Relaxed structures from a DFT study of the etch step (*NH)(*O)SiF2 + HCl(g) → (*NH)SiClF2 + *OH (HCl breaking the Si-O back bond; once the site has reacted with 1 HF) on amorphous Si2N2O with 1.7 NH2, 3.4 OH and 3.4 NH per nm²

They can include metastable forms, forms that only their symmetry keeps from distorting, and reference structures, such as a clean host or a free molecule. Many lattices were held, and may come from another functional. Learned potentials proposed many of the starting structures, and made any amorphous part.

A slab (1 Cl, 2 F, 25 H, 38 N, 17 O and 35 Si atoms), relaxed in r2SCAN+rVV10 with the first 43 atoms held:
118
Lattice="10.922 0 0 0.0679 10.7905 0 0 0 27.5" pbc="T T F"
H 0.708 9.594 6
H 10.115 7.177 6.79
N 0.896 10.101 6.853
H 7.609 5.787 6.981
H 4.85 7.588 7.139
H 3.106 3.447 7.18
H 0.412 4.178 7.151
H 6.426 8.573 7.28
H 3.903 5.499 7.486
H 7.761 3.693 7.649
O 9.733 1.228 7.785
H 4.053 0.94 7.923
N 7.094 8.241 7.956
Si 10.594 10.637 7.956
N 2.712 3.195 8.079
Si 4.576 6.609 8.206
Si 7.427 6.565 8.23
Si 10.137 7.73 8.165
N 9.49 9.339 8.226
N 7.232 0.273 8.261
Si 1.631 9.395 8.302
H 3.095 9.39 8.338
N 7.762 3.069 8.437
Si 1.142 3.917 8.402
H 6.286 0.528 8.525
Si 8.35 1.501 8.583
N 0.922 7.84 8.628
Si 3.59 1.934 8.909
Si 7.85 9.495 8.861
N 6.018 6.035 9.082
N 8.939 6.819 9.06
N 0.775 10.541 9.269
N 3.588 7.161 9.469
O 0.424 2.97 9.571
N 1.164 5.246 9.554
Si 1.85 6.815 9.665
O 4.874 2.335 9.835
O 2.588 1.441 10.069
Si 8.107 3.356 10.133
N 8.503 1.684 10.305
N 9.365 4.446 10.44
Si 9.002 6.091 10.548
Si 0.161 4.258 10.594
Si 1.462 0.431 10.612
N 7.658 9.666 10.613
Si 6.161 5.462 10.72
N 6.69 3.83 10.951
Si 3.85 7.193 11.183
Si 7.778 0.541 11.263
Si 5.578 2.557 11.278
O 10.33 6.607 11.304
O 2.439 10.004 11.267
N 7.508 6.329 11.36
N 2.115 7.224 11.363
O 4.796 5.896 11.49
N 0.437 1.021 11.891
N 6.28 1.115 11.969
Si 1.797 8.754 12.079
N 0.132 9.079 12.101
O 4.572 3.321 12.248
O 4.391 8.38 12.158
N 0.393 4.021 12.344
Si 7.953 9.227 12.326
N 8.809 10.732 12.544
Si 10.403 7.618 12.587
Si 10.474 10.595 12.701
Si 0.811 2.412 12.868
Si 7.946 6.441 13.006
N 8.801 7.922 12.973
H 2.697 5.349 13.113
N 2.424 2.268 13.32
Si 5.893 0.209 13.448
N 6.618 9.37 13.412
Si 3.66 3.408 13.556
Si 10.636 5.037 13.742
N 8.887 5.17 13.703
N 0.333 6.693 13.74
N 2.308 8.629 13.727
Si 3.968 9.013 13.67
N 4.272 10.728 13.731
O 3.25 4.959 13.808
O 10.876 2.123 14.247
N 6.811 6.505 14.265
O 10.73 10.441 14.331
Si 3.228 1.189 14.417
O 6.533 1.02 14.73
Si 6.435 8.144 14.701
N 4.339 2.504 14.85
O 6.767 3.732 14.792
Si 1.387 7.604 14.787
Si 7.625 5.102 14.962
N 4.776 8.307 14.989
Si 0.331 0.873 15.233
N 0.278 4.494 15.256
H 2.797 5.836 15.325
Si 5.978 2.427 15.365
N 2.013 0.683 15.51
H 4.262 7.586 15.486
H 10.898 3.613 15.632
H 10.805 9.015 15.595
N 2.388 6.645 15.799
O 0.545 8.4 15.94
H 0.25 5.21 15.97
O 7.404 8.465 15.985
H 2.3 10.753 16.191
H 7.345 9.363 16.327
N 7.989 5.319 16.594
H 9.54 1.01 16.651
O 10.502 0.994 16.663
H 8.353 6.211 16.902
N 6.318 2.355 17.036
H 8.312 4.554 17.167
Si 2.325 6.562 17.473
H 5.95 1.579 17.569
H 6.18 3.211 17.559
F 0.934 6.06 18.04
Cl 3.74 5.259 18.12
F 2.593 7.961 18.149

A slab (1 Cl, 2 F, 25 H, 38 N, 17 O and 35 Si atoms), relaxed in r2SCAN+rVV10 with the first 43 atoms held:
118
Lattice="10.922 0 0 0.0679 10.7905 0 0 0 27.5" pbc="T T F"
H 0.708 9.594 6
H 10.115 7.177 6.79
N 0.896 10.101 6.853
H 7.608 5.787 6.981
H 4.85 7.588 7.139
H 3.106 3.447 7.18
H 0.412 4.178 7.15
H 6.426 8.573 7.28
H 3.903 5.499 7.486
H 7.761 3.693 7.649
O 9.733 1.228 7.785
H 4.053 0.94 7.923
N 7.094 8.241 7.956
Si 10.594 10.637 7.956
N 2.712 3.195 8.079
Si 4.576 6.609 8.206
Si 7.427 6.565 8.23
Si 10.137 7.73 8.165
N 9.49 9.339 8.226
N 7.232 0.273 8.261
Si 1.631 9.395 8.302
H 3.095 9.39 8.338
N 7.762 3.068 8.436
Si 1.142 3.917 8.402
H 6.286 0.528 8.525
Si 8.35 1.5 8.583
N 0.922 7.84 8.628
Si 3.59 1.934 8.909
Si 7.85 9.495 8.861
N 6.018 6.035 9.082
N 8.939 6.819 9.06
N 0.775 10.541 9.269
N 3.588 7.161 9.469
O 0.424 2.97 9.571
N 1.164 5.246 9.554
Si 1.85 6.815 9.665
O 4.874 2.335 9.835
O 2.588 1.441 10.069
Si 8.107 3.356 10.133
N 8.503 1.684 10.304
N 9.365 4.446 10.44
Si 9.002 6.091 10.548
Si 0.161 4.258 10.594
Si 1.464 0.431 10.614
N 7.665 9.662 10.611
Si 6.163 5.46 10.719
N 6.686 3.828 10.951
Si 3.831 7.195 11.18
Si 7.786 0.536 11.261
Si 5.585 2.543 11.278
O 10.327 6.612 11.304
N 2.103 7.242 11.35
O 2.444 10.005 11.262
N 7.507 6.326 11.359
O 4.793 5.894 11.509
N 0.471 1.026 11.918
N 6.285 1.1 11.961
Si 1.791 8.76 12.073
N 0.127 9.088 12.099
O 4.394 8.369 12.156
O 4.597 3.281 12.283
N 0.384 4.017 12.341
Si 7.959 9.223 12.322
N 8.815 10.73 12.542
Si 10.402 7.625 12.587
Si 10.482 10.604 12.712
Si 0.834 2.43 12.891
Si 7.954 6.431 13.005
N 8.798 7.918 12.977
Si 5.897 0.195 13.44
N 2.437 2.335 13.408
H 4.208 5.49 13.36
N 6.615 9.355 13.396
Si 3.74 3.398 13.63
Si 10.658 5.043 13.729
N 8.899 5.167 13.703
N 0.325 6.705 13.74
N 2.308 8.635 13.719
Si 3.965 9.015 13.661
N 4.271 10.727 13.719
O 3.577 4.99 13.906
N 6.795 6.475 14.247
O 10.881 2.116 14.258
O 10.723 10.434 14.342
Si 3.237 1.179 14.449
O 6.575 0.98 14.719
Si 6.436 8.126 14.683
O 6.785 3.701 14.795
Si 1.401 7.594 14.775
N 4.384 2.438 14.904
Si 7.635 5.081 14.955
N 4.779 8.297 14.97
Si 0.33 0.864 15.243
N 0.32 4.496 15.235
H 2.874 5.865 15.277
Si 6.031 2.377 15.383
N 2.012 0.654 15.518
H 4.253 7.614 15.506
H 0.026 3.611 15.609
H 10.817 8.986 15.618
N 2.416 6.637 15.771
O 0.579 8.388 15.947
H 0.292 5.208 15.953
O 7.414 8.442 15.961
H 7.428 9.362 16.244
H 2.285 10.69 16.168
N 7.997 5.319 16.584
O 10.501 0.994 16.672
H 9.541 1.067 16.66
H 8.333 6.225 16.882
N 6.426 2.3 17.041
H 8.365 4.571 17.154
Si 2.37 6.521 17.443
H 6.078 1.518 17.581
H 6.296 3.152 17.573
Cl 3.789 5.202 18.047
F 0.981 6.016 18.013
F 2.652 7.901 18.15

A slab (2 F, 24 H, 38 N, 17 O and 35 Si atoms), relaxed in r2SCAN+rVV10 with the first 43 atoms held:
116
Lattice="10.922 0 0 0.0679 10.7905 0 0 0 27.5" pbc="T T F"
H 0.708 9.594 6
H 10.115 7.177 6.79
N 0.896 10.101 6.853
H 7.609 5.787 6.981
H 4.85 7.588 7.139
H 3.106 3.447 7.18
H 0.412 4.178 7.151
H 6.426 8.573 7.28
H 3.903 5.499 7.486
H 7.761 3.693 7.649
O 9.733 1.228 7.785
H 4.053 0.94 7.923
N 7.094 8.241 7.956
Si 10.594 10.637 7.956
N 2.712 3.195 8.079
Si 4.576 6.609 8.206
Si 7.427 6.565 8.23
Si 10.137 7.73 8.165
N 9.49 9.339 8.226
N 7.232 0.273 8.261
Si 1.631 9.395 8.302
H 3.095 9.39 8.338
N 7.762 3.069 8.437
Si 1.142 3.917 8.402
H 6.286 0.528 8.525
Si 8.35 1.501 8.583
N 0.922 7.84 8.628
Si 3.59 1.934 8.909
Si 7.85 9.495 8.861
N 6.018 6.035 9.082
N 8.939 6.819 9.06
N 0.775 10.541 9.269
N 3.588 7.161 9.469
O 0.424 2.97 9.571
N 1.164 5.246 9.554
Si 1.85 6.815 9.665
O 4.874 2.335 9.835
O 2.588 1.441 10.069
Si 8.107 3.356 10.133
N 8.503 1.684 10.305
N 9.365 4.446 10.44
Si 9.002 6.091 10.548
Si 0.161 4.258 10.594
Si 1.464 0.43 10.613
N 7.655 9.664 10.607
Si 6.16 5.463 10.72
N 6.689 3.831 10.951
Si 3.834 7.163 11.188
Si 7.771 0.541 11.256
Si 5.571 2.569 11.285
O 10.334 6.605 11.3
O 2.448 10.012 11.271
N 7.509 6.329 11.358
N 2.102 7.237 11.351
O 4.789 5.872 11.489
N 0.452 1.021 11.908
N 6.273 1.116 11.963
Si 1.805 8.757 12.074
N 0.139 9.088 12.108
O 4.401 8.349 12.15
O 4.584 3.363 12.276
N 0.395 4.006 12.342
Si 7.96 9.215 12.308
N 8.806 10.727 12.531
Si 10.412 7.622 12.578
Si 10.469 10.599 12.701
Si 0.838 2.412 12.879
Si 7.957 6.434 13.002
N 8.81 7.918 12.966
N 2.455 2.271 13.343
Si 5.916 0.184 13.435
N 6.623 9.34 13.389
Si 3.714 3.37 13.609
Si 10.658 5.041 13.711
N 8.908 5.169 13.696
N 0.336 6.699 13.731
N 2.327 8.62 13.723
Si 3.992 8.983 13.653
N 4.294 10.695 13.7
O 3.353 4.857 14.151
N 6.809 6.467 14.243
O 10.927 2.121 14.279
O 10.695 10.443 14.339
Si 3.255 1.136 14.399
O 6.611 0.973 14.701
O 6.793 3.655 14.71
Si 6.458 8.114 14.684
Si 1.402 7.59 14.767
N 4.387 2.404 14.863
Si 7.628 5.039 14.922
N 4.803 8.306 14.984
Si 0.351 0.844 15.231
N 0.321 4.52 15.232
Si 6.022 2.36 15.346
N 2.038 0.605 15.478
H 10.804 9.003 15.538
H 10.926 3.632 15.582
H 4.291 7.666 15.575
Si 3.232 5.237 15.717
H 0.142 5.227 15.937
N 2.382 6.679 15.854
O 0.559 8.417 15.909
O 7.447 8.452 15.949
H 2.299 10.547 16.004
H 7.568 9.393 16.119
F 4.708 5.45 16.29
N 8.09 5.142 16.544
O 10.478 0.926 16.647
F 2.701 4.115 16.702
H 2.158 6.955 16.804
H 8.275 6.057 16.932
N 6.214 2.356 17.04
H 7.567 4.558 17.186
H 0.089 1.157 17.411
H 6.936 1.801 17.472
H 5.392 2.415 17.622

A slab (1 Cl, 2 F, 25 H, 38 N, 17 O and 35 Si atoms), relaxed in r2SCAN+rVV10 with the first 43 atoms held:
118
Lattice="10.922 0 0 0.0679 10.7905 0 0 0 27.5" pbc="T T F"
H 0.708 9.594 6
H 10.115 7.177 6.79
N 0.896 10.101 6.853
H 7.609 5.787 6.981
H 4.85 7.588 7.139
H 3.106 3.447 7.18
H 0.412 4.178 7.151
H 6.426 8.573 7.28
H 3.903 5.499 7.486
H 7.761 3.693 7.649
O 9.733 1.228 7.785
H 4.053 0.94 7.923
N 7.094 8.241 7.956
Si 10.594 10.637 7.956
N 2.712 3.195 8.079
Si 4.576 6.609 8.206
Si 7.427 6.565 8.23
Si 10.137 7.73 8.165
N 9.49 9.339 8.226
N 7.232 0.273 8.261
Si 1.631 9.395 8.302
H 3.095 9.39 8.338
N 7.762 3.069 8.437
Si 1.142 3.917 8.402
H 6.286 0.528 8.525
Si 8.35 1.501 8.583
N 0.922 7.84 8.628
Si 3.59 1.934 8.909
Si 7.85 9.495 8.861
N 6.018 6.035 9.082
N 8.939 6.819 9.06
N 0.775 10.541 9.269
N 3.588 7.161 9.469
O 0.424 2.97 9.571
N 1.164 5.246 9.554
Si 1.85 6.815 9.665
O 4.874 2.335 9.835
O 2.588 1.441 10.069
Si 8.107 3.356 10.133
N 8.503 1.684 10.305
N 9.365 4.446 10.44
Si 9.002 6.091 10.548
Si 0.161 4.258 10.594
Si 1.459 0.437 10.61
N 7.643 9.659 10.605
Si 6.156 5.461 10.719
N 6.689 3.83 10.957
Si 7.761 0.539 11.247
Si 3.832 7.162 11.187
Si 5.568 2.564 11.284
O 10.314 6.585 11.347
O 2.441 10.016 11.267
N 7.508 6.332 11.356
N 2.098 7.231 11.35
O 4.787 5.87 11.491
N 0.428 1.036 11.88
N 6.265 1.11 11.959
N 0.122 9.08 12.048
O 4.407 8.352 12.135
Si 1.79 8.758 12.057
O 4.575 3.352 12.27
Si 7.951 9.227 12.315
N 0.379 4.01 12.361
N 8.793 10.734 12.52
Si 10.411 7.638 12.602
Si 10.462 10.597 12.66
Si 0.809 2.399 12.895
Si 7.958 6.471 12.988
N 8.805 7.937 12.989
N 2.434 2.249 13.327
Si 5.901 0.171 13.427
N 6.617 9.332 13.399
Si 3.688 3.345 13.59
Si 3.98 8.987 13.633
Si 10.668 5.054 13.737
N 8.89 5.178 13.713
N 2.321 8.624 13.697
N 4.282 10.696 13.685
N 0.311 6.728 13.786
O 3.344 4.838 14.127
N 6.781 6.473 14.218
O 10.927 2.097 14.306
O 10.714 10.415 14.255
Si 3.219 1.115 14.399
O 6.706 3.645 14.606
O 6.596 0.961 14.693
Si 6.431 8.132 14.715
Si 7.532 5.012 14.777
Si 1.419 7.638 14.79
N 4.357 2.386 14.855
N 4.776 8.304 14.966
Si 0.324 0.762 15.223
Si 5.988 2.336 15.301
N 0.276 4.526 15.262
N 2.016 0.597 15.481
H 0.14 3.586 15.589
H 4.243 7.701 15.578
Si 3.226 5.216 15.693
N 2.405 6.664 15.837
O 0.742 8.626 15.893
H 0.162 5.213 16.001
O 7.249 8.466 16.074
H 2.287 10.604 16.095
F 4.729 5.39 16.26
H 8.121 8.096 16.304
H 0.078 8.193 16.478
O 10.466 0.843 16.641
N 7.75 5.08 16.573
H 9.74 0.219 16.737
F 2.702 4.09 16.67
H 2.215 6.951 16.792
H 8.594 5.646 16.916
N 6.349 2.405 16.982
H 7.706 4.127 16.97
H 6.936 5.572 16.954
H 6.711 1.547 17.38
Cl 9.743 7.033 17.511
H 5.599 2.743 17.575

A slab (2 F, 24 H, 38 N, 17 O and 35 Si atoms), relaxed in r2SCAN+rVV10 with the first 43 atoms held:
116
Lattice="10.922 0 0 0.0679 10.7905 0 0 0 27.5" pbc="T T F"
H 0.708 9.594 6
H 10.115 7.177 6.79
N 0.896 10.101 6.853
H 7.609 5.787 6.981
H 4.85 7.588 7.139
H 3.106 3.447 7.18
H 0.412 4.178 7.151
H 6.426 8.573 7.28
H 3.903 5.499 7.486
H 7.761 3.693 7.649
O 9.733 1.228 7.785
H 4.053 0.94 7.923
N 7.094 8.241 7.956
Si 10.594 10.637 7.956
N 2.712 3.195 8.079
Si 4.576 6.609 8.206
Si 7.427 6.565 8.23
Si 10.137 7.73 8.165
N 9.49 9.339 8.226
N 7.232 0.273 8.261
Si 1.631 9.395 8.302
H 3.095 9.39 8.338
N 7.762 3.069 8.437
Si 1.142 3.917 8.402
H 6.286 0.528 8.525
Si 8.35 1.501 8.583
N 0.922 7.84 8.628
Si 3.59 1.934 8.909
Si 7.85 9.495 8.861
N 6.018 6.035 9.082
N 8.939 6.819 9.06
N 0.775 10.541 9.269
N 3.588 7.161 9.469
O 0.424 2.97 9.571
N 1.164 5.246 9.554
Si 1.85 6.815 9.665
O 4.874 2.335 9.835
O 2.588 1.441 10.069
Si 8.107 3.356 10.133
N 8.503 1.684 10.305
N 9.365 4.446 10.44
Si 9.002 6.091 10.548
Si 0.161 4.258 10.594
Si 1.465 0.429 10.612
N 7.657 9.667 10.61
Si 6.159 5.464 10.72
N 6.689 3.831 10.952
Si 3.833 7.164 11.189
Si 7.775 0.543 11.263
Si 5.571 2.57 11.284
O 10.333 6.607 11.299
O 2.447 10.01 11.271
N 7.508 6.33 11.358
N 2.101 7.237 11.351
O 4.791 5.876 11.492
N 0.454 1.023 11.906
N 6.276 1.121 11.975
Si 1.804 8.756 12.075
N 0.138 9.088 12.111
O 4.399 8.348 12.154
O 4.577 3.369 12.263
N 0.399 4.009 12.338
Si 7.962 9.216 12.311
N 8.809 10.728 12.538
Si 10.413 7.62 12.58
Si 10.475 10.602 12.705
Si 0.843 2.416 12.873
Si 7.96 6.432 13.001
N 8.81 7.917 12.968
N 2.456 2.273 13.349
Si 5.907 0.18 13.439
N 6.622 9.339 13.39
Si 3.723 3.367 13.606
Si 10.656 5.037 13.709
N 8.905 5.159 13.685
N 0.334 6.694 13.731
N 2.323 8.617 13.723
Si 3.984 8.981 13.657
N 4.286 10.692 13.704
O 3.369 4.856 14.148
O 10.92 2.136 14.266
N 6.823 6.477 14.259
O 10.713 10.458 14.341
Si 3.255 1.141 14.408
O 6.601 0.943 14.728
Si 6.455 8.121 14.688
N 4.418 2.394 14.84
O 6.818 3.673 14.769
Si 1.4 7.587 14.769
Si 7.642 5.068 14.941
N 4.801 8.305 14.986
Si 0.353 0.873 15.238
N 0.32 4.526 15.228
Si 6.053 2.356 15.355
N 2.033 0.641 15.497
H 10.832 9.029 15.518
H 0.102 3.623 15.608
H 4.292 7.662 15.577
Si 3.237 5.233 15.715
H 0.231 5.244 15.934
N 2.384 6.674 15.851
O 0.548 8.41 15.904
O 7.433 8.463 15.963
H 2.303 10.661 16.127
H 7.48 9.4 16.179
F 4.706 5.444 16.303
N 8.032 5.286 16.567
O 10.537 1.011 16.675
H 9.576 1.067 16.663
F 2.689 4.1 16.672
H 2.191 6.971 16.802
H 8.333 6.199 16.881
N 6.4 2.316 17.026
H 8.393 4.536 17.134
H 6.265 3.192 17.517
H 6.007 1.564 17.577

A slab (1 Cl, 2 F, 25 H, 38 N, 17 O and 35 Si atoms), relaxed in r2SCAN+rVV10 with the first 43 atoms held:
118
Lattice="10.922 0 0 0.0679 10.7905 0 0 0 27.5" pbc="T T F"
H 0.708 9.594 6
H 10.115 7.177 6.79
N 0.896 10.101 6.853
H 7.609 5.787 6.981
H 4.85 7.588 7.139
H 3.106 3.447 7.18
H 0.412 4.178 7.151
H 6.426 8.573 7.28
H 3.903 5.499 7.486
H 7.761 3.693 7.649
O 9.733 1.228 7.785
H 4.053 0.94 7.923
N 7.094 8.241 7.956
Si 10.594 10.637 7.956
N 2.712 3.195 8.079
Si 4.576 6.609 8.206
Si 7.427 6.565 8.23
Si 10.137 7.73 8.165
N 9.49 9.339 8.226
N 7.232 0.273 8.261
Si 1.631 9.395 8.302
H 3.095 9.39 8.338
N 7.762 3.069 8.437
Si 1.142 3.917 8.402
H 6.286 0.528 8.525
Si 8.35 1.501 8.583
N 0.922 7.84 8.628
Si 3.59 1.934 8.909
Si 7.85 9.495 8.861
N 6.018 6.035 9.082
N 8.939 6.819 9.06
N 0.775 10.541 9.269
N 3.588 7.161 9.469
O 0.424 2.97 9.571
N 1.164 5.246 9.554
Si 1.85 6.815 9.665
O 4.874 2.335 9.835
O 2.588 1.441 10.069
Si 8.107 3.356 10.133
N 8.503 1.684 10.305
N 9.365 4.446 10.44
Si 9.002 6.091 10.548
Si 0.161 4.258 10.594
Si 1.459 0.437 10.61
N 7.643 9.658 10.605
Si 6.156 5.461 10.719
N 6.689 3.83 10.957
Si 7.761 0.539 11.247
Si 3.831 7.162 11.187
Si 5.568 2.564 11.284
O 10.314 6.586 11.347
O 2.442 10.017 11.269
N 7.508 6.332 11.356
N 2.098 7.231 11.351
O 4.787 5.87 11.49
N 0.428 1.036 11.878
N 6.264 1.11 11.96
O 4.407 8.35 12.137
Si 1.791 8.758 12.059
N 0.123 9.081 12.051
O 4.575 3.353 12.27
Si 7.951 9.226 12.315
N 0.38 4.01 12.36
N 8.793 10.734 12.52
Si 10.411 7.637 12.603
Si 10.461 10.598 12.66
Si 0.809 2.4 12.892
Si 7.958 6.469 12.988
N 8.805 7.937 12.99
N 2.434 2.248 13.325
Si 5.901 0.171 13.428
N 6.617 9.331 13.4
Si 3.687 3.344 13.591
Si 3.98 8.985 13.636
Si 10.67 5.053 13.738
N 8.891 5.178 13.716
N 2.322 8.624 13.7
N 4.281 10.695 13.688
N 0.312 6.728 13.786
O 3.342 4.836 14.129
N 6.78 6.471 14.215
O 10.926 2.099 14.301
O 10.71 10.419 14.256
Si 3.217 1.115 14.4
O 6.709 3.64 14.603
O 6.597 0.96 14.695
Si 6.432 8.13 14.714
Si 7.53 5.011 14.777
Si 1.418 7.638 14.792
N 4.355 2.386 14.856
N 4.778 8.303 14.97
Si 0.322 0.767 15.222
Si 5.987 2.335 15.301
N 0.284 4.524 15.26
N 2.013 0.599 15.483
H 0.14 3.584 15.584
H 4.244 7.702 15.583
Si 3.223 5.216 15.694
N 2.404 6.666 15.838
O 0.735 8.626 15.891
H 0.155 5.208 16.001
O 7.257 8.455 16.073
H 2.281 10.603 16.095
F 4.727 5.391 16.258
H 8.135 8.092 16.286
H 0.076 8.189 16.479
O 10.464 0.853 16.64
N 7.734 5.08 16.573
H 9.69 0.285 16.704
F 2.703 4.094 16.678
H 2.201 6.941 16.795
H 6.932 5.597 16.944
H 8.591 5.625 16.922
N 6.341 2.41 16.983
H 7.659 4.129 16.973
H 6.712 1.557 17.384
Cl 9.776 6.978 17.511
H 5.578 2.733 17.568

A slab (2 F, 24 H, 38 N, 17 O and 35 Si atoms), relaxed in r2SCAN+rVV10 with the first 43 atoms held:
116
Lattice="10.922 0 0 0.0679 10.7905 0 0 0 27.5" pbc="T T F"
H 0.708 9.594 6
H 10.115 7.177 6.79
N 0.896 10.101 6.853
H 7.609 5.787 6.981
H 4.85 7.588 7.139
H 3.106 3.447 7.18
H 0.412 4.178 7.151
H 6.426 8.573 7.28
H 3.903 5.499 7.486
H 7.761 3.693 7.649
O 9.733 1.228 7.785
H 4.053 0.94 7.923
N 7.094 8.241 7.956
Si 10.594 10.637 7.956
N 2.712 3.195 8.079
Si 4.576 6.609 8.206
Si 7.427 6.565 8.23
Si 10.137 7.73 8.165
N 9.49 9.339 8.226
N 7.232 0.273 8.261
Si 1.631 9.395 8.302
H 3.095 9.39 8.338
N 7.762 3.069 8.437
Si 1.142 3.917 8.402
H 6.286 0.528 8.525
Si 8.35 1.501 8.583
N 0.922 7.84 8.628
Si 3.59 1.934 8.909
Si 7.85 9.495 8.861
N 6.018 6.035 9.082
N 8.939 6.819 9.06
N 0.775 10.541 9.269
N 3.588 7.161 9.469
O 0.424 2.97 9.571
N 1.164 5.246 9.554
Si 1.85 6.815 9.665
O 4.874 2.335 9.835
O 2.588 1.441 10.069
Si 8.107 3.356 10.133
N 8.503 1.684 10.305
N 9.365 4.446 10.44
Si 9.002 6.091 10.548
Si 0.161 4.258 10.594
Si 1.465 0.429 10.612
N 7.657 9.667 10.61
Si 6.159 5.464 10.72
N 6.689 3.831 10.951
Si 3.833 7.164 11.189
Si 7.775 0.543 11.262
Si 5.571 2.569 11.284
O 10.333 6.607 11.299
O 2.447 10.01 11.271
N 7.508 6.33 11.358
N 2.101 7.237 11.351
O 4.791 5.876 11.492
N 0.455 1.023 11.906
N 6.276 1.121 11.975
Si 1.804 8.756 12.075
N 0.139 9.088 12.111
O 4.399 8.349 12.154
O 4.578 3.368 12.264
N 0.399 4.009 12.338
Si 7.962 9.216 12.311
N 8.81 10.728 12.538
Si 10.413 7.62 12.58
Si 10.475 10.602 12.705
Si 0.844 2.416 12.874
Si 7.96 6.432 13.001
N 8.81 7.917 12.968
N 2.457 2.273 13.35
Si 5.907 0.18 13.439
N 6.623 9.339 13.389
Si 3.724 3.367 13.607
Si 10.656 5.037 13.709
N 8.905 5.158 13.685
N 0.335 6.694 13.731
N 2.323 8.617 13.723
Si 3.985 8.981 13.657
N 4.286 10.692 13.705
O 3.37 4.856 14.149
O 10.92 2.136 14.266
N 6.824 6.477 14.26
O 10.713 10.458 14.342
Si 3.255 1.14 14.409
O 6.602 0.943 14.727
Si 6.456 8.122 14.688
N 4.418 2.393 14.842
O 6.817 3.673 14.768
Si 1.4 7.587 14.769
Si 7.642 5.068 14.941
N 4.801 8.305 14.986
Si 0.353 0.873 15.239
N 0.32 4.526 15.228
Si 6.054 2.355 15.354
N 2.033 0.64 15.497
H 10.834 9.031 15.517
H 0.104 3.623 15.608
H 4.292 7.661 15.576
Si 3.238 5.233 15.715
H 0.233 5.245 15.934
N 2.384 6.674 15.851
O 0.548 8.41 15.903
O 7.433 8.464 15.962
H 2.302 10.66 16.127
H 7.49 9.402 16.172
F 4.707 5.444 16.304
N 8.033 5.284 16.568
O 10.537 1.012 16.676
H 9.576 1.072 16.663
F 2.69 4.1 16.673
H 2.194 6.974 16.802
H 8.335 6.196 16.883
N 6.405 2.315 17.025
H 8.401 4.533 17.13
H 6.268 3.189 17.518
H 6.019 1.559 17.575
